DFT results

LDA run on strontium tin lead telluride SrSnPbTe3 in Imm2, at the lattice parameters of CaSnPbTe3 (remark: doubtful) finished: direction-averaged optical dielectric constant = 19.00, long-wavelength refractive index n_∞ averaged over polarisation directions = 4.359
PBEsol run on intermetallic TiMo5AlAg in Pmm2 finished: average volume per atom = 15 A^3/atom
BEEF-vdW run on Na3ZnF6 in R3 finished: average volume per atom = 14 A^3/atom
r2SCAN run on AgZnVO4 in I-4 finished: E_form = -1.8 eV atom⁻¹
HSE06 run on RbLi2InBr5Cl in P1, at 4 GPa finished: theoretical bandgap energy = 4.4 eV
PBEsol run on intermetallic AgCuAl in Cc finished: bulk modulus = 130 GPa
HSEsol run on barium manganese phosphide BaMnP in P4/nmm (remark: doubtful: it relaxed to a cell whose proportions differ from the given one's by over 8%) finished: theoretical bandgap energy = 0.0 eV
PBEsol run on bismuth antimonate in Cm finished: E_form = -1.3 eV atom⁻¹
r2SCAN+rVV10 run on iridium telluride Ir2Te in P6_3/mmc finished: E_form = 0.3 eV atom⁻¹
HSE06 run on Sr2HgO2Cl2 in C2/m finished: theoretical bandgap energy = 5.0 eV
SCAN+rVV10 run on WZr3Se4Te4 in P3m1, at the lattice parameters of WMo3Se4Te4 finished: electronic DOS in a window of about ±0.4 eV centered on the Fermi energy = 0.589 states/eV per atom
OFR2 run on Pd6GeSi2 in P-62m finished: average volume per atom = 14 A^3/atom
HSE06 run on SrPtO3 in Cmcm finished: theoretical direct band gap = 2.764 eV
PET-OMAD-S (machine-learned potential) run on Ge4P5N3 in R3 finished: Debye temperature from elastic constants = 409.8 K
PBEsol run on sodium lithium bismuth bromide NaLi2BiBr6 in R-3, (0001) biaxial strain, ε = +1.5% finished: energy relative to the unstrained structure = 1.484 meV/atom, half-trace of the in-plane stress tensor (compression negative) = 0.537 GPa
rVV10 run on Pb4S3O in Pm finished: average volume per atom = 27 A^3/atom